| Compound | Space group | System | Theory | Remark | Result |
|---|---|---|---|---|---|
| tetragonal Pd$_5$Fe$_3$ | P4/mmm | uniaxial strain ∥ [100]: -2.4% | PBEsol | - | average volume per atom 13.4 Å³ per atom |
| triclinic C$_{10}$H$_6$Cl$_2$AuI$_4$N$_2$ | P$\bar{1}$ | biaxially strained by -2% in the (001) plane | HSE06+D3(BJ) | - | average volume per atom 17.1 Å³ per atom |
| tetragonal Fe$_2$CaB$_2$ | I4/mmm | - | HISS | - | mean density of states in a window of roughly ±0.4 eV centred on E$_F$ 0.224 states/eV per atom; maximum atom-resolved spin moment 1.543 μ_B |
| rhombohedral B$_7$As$_3$Sb$_4$ | R3 | -3.6% (0001) biaxial strain, out-of-plane dimension fixed | PET-OMat-S (machine-learned potential) | - | elastic strain energy 41.50 meV per atom; mean in-plane stress σ$_∥$ (positive = tensile) -12.24 GPa |
| CsCl-type CoSi | Pm$\bar{3}$m | uniaxial strain ∥ [001]: +0.8% | PBEsol | - | average volume per atom 10.4 Å³ per atom |
| tetragonal GaSrBa$_2$O | P4/mmm | - | HSE06 | - | formation energy -1.19 eV/atom |
| monoclinic H$_4$NiO$_2$F$_2$ | C2/m | - | rev-vdW-DF2 | - | formation energy -1.30 eV/atom |
| guanajuatite (Bi$_2$Se$_3$) | - | biaxially strained by -0.75% in the (001) plane | GFN1-xTB (tight binding) | doubtful: it relaxed to a cell whose proportions differ from the given one's by over 8% | elastic strain energy 0.857 meV per atom; mean in-plane stress σ$_∥$ (positive = tensile) -0.715 GPa |
| tetragonal CrSrLi$_2$O$_4$ | I$\bar{4}$2m | - | SCAN | doubtful: it includes the strain energy of another functional's geometry | formation energy -2.55 eV/atom |
| hexagonal GaHf$_6$Si | P$\bar{6}$m2 | - | TM | - | mean density of states in a window of roughly ±0.2 eV centred on E$_F$ 0.533 states/eV per atom |
| tetragonal TlHg$_2$LiS$_4$ | I$\bar{4}$2m | - | r²SCAN | - | CBM effective mass 0.13 mₑ |
| tetragonal NiV | P4/mmm | - | PBEsol+DMFT | - | maximum long-time d-shell magnetic moment in the paramagnetic phase 0.262 μ_B; max. d-shell μ$_{inst}$ 1.912 μ_B; m*/m$_{band}$ 1.397 |
| tetragonal FeIrLaB$_2$ | I$\bar{4}$m2 | lattice fixed to that of ScIrFeB$_2$ | HISS | - | mean density of states in a window of roughly ±0.2 eV centred on E$_F$ 0.242 states/eV per atom |
| hexagonal InNi$_3$ | - | - | HSE12s | - | magnetization M 0.62 μ_B/atom |
| cubic NbCrBa$_2$O$_6$ | Fm$\bar{3}$m | - | HSE06 | not the ground state | theoretical band gap 3.28 eV |
| cubic Ni$_3$Si | Fm$\bar{3}$m | - | LDA | - | average volume per atom 10.1 Å³ per atom |
| monoclinic Co$_3$Sc$_6$AsP$_2$ | C2 | pressurized to 10 GPa | r2SCAN+SOC | - | mean density of states in a window of roughly ±0.4 eV centred on E$_F$ 0.604 states/eV per atom |
| orthorhombic NiRuDy | Imma | biaxially strained by -3.6% in the (100) plane | BEEF-vdW | - | theoretical band gap 0.00 eV |
| monoclinic Zn$_3$NaKO$_4$ | Cm | biaxially strained by +0.75% in the (001) plane | r²SCAN | - | longest Zn–neighbour distance in the first coordination sphere 2.042 Å; out-of-plane strain normal to (001) -1.052 % |
| triclinic C$_{10}$H$_8$Br$_2$F$_2$N$_2$Pd | P$\bar{1}$ | pressurized to 1 GPa | HSEsol | doubtful | hole eff. mass (directional harmonic avg.) 1.753 mₑ |
| CrB-type VB | Cmcm | ε = -4.5% along [010], all other strain components zero | mBEEF | - | mean density of states in a window of roughly ±0.2 eV centred on E$_F$ 0.266 states/eV per atom; average v$_F$ 3.834 10⁵ m/s; elastic strain energy 42.72 meV per atom; uniaxial stress (+ tensile, − compressive) -35.99 GPa |
| orthorhombic AlOBr | Pmmn | - | PBEsol+D3(BJ) | - | average volume per atom 15.9 Å³ per atom |
| MoCuAl2 | P4/mmm | -1.2% biaxial strain in the (100) plane | r²SCAN | - | c lattice constant 3.464 Å; theoretical density 6.433 g/cm^3; average nearest-neighbor distance 2.621 Å; d$_{min}$(Mo–first shell) 2.621 Å; longest Mo–neighbour distance in the first coordination sphere 2.821 Å; out-of-plane strain normal to (100) 1.482 % |
| trigonal VTiZrN$_3$ | P$\bar{3}$m1 | P$\bar{3}$m1 ordering, 33% unlike pairs | WC | - | theoretical band gap 0.00 eV |
| monoclinic HgCd$_2$S$_2$Te | Cm | - | PBEsol | - | B$_0$ 53 GPa |
| CoPtNi2Ag4 | I4mm | - | optB88-vdW | doubtful: it includes the strain energy of another functional's geometry | formation energy 0.27 eV/atom |
| hexagonal InYCO | P6$_3$mc | - | HSE06 | - | theoretical lowest direct band-gap energy E$_{dir}$ 1.948 eV; median photon energy hν for optical transitions 5.814 eV |
| tetragonal Al$_2$NiPt | P4/mmm | P4/mmm ordering, 67% unlike pairs | r²SCAN | - | average volume per atom 13.2 Å³ per atom |
| orthorhombic Al$_2$Cu$_2$AgPt$_3$ | Pmmm | - | HSE06 | - | average volume per atom 14.1 Å³ per atom |
| Rh2Mg2Sn | P-3m1 | - | HSE06 | - | B$_0$ 106 GPa |
| cubic CuTa | Pm$\bar{3}$m | - | PET-OMat-S (machine-learned potential) | without LO-TO splitting | highest-frequency Γ mode without LO–TO splitting 155 1/cm |
| Co2NiGa | P4/mmm | - | HSEsol | - | magnetization M 1.02 μ_B/atom |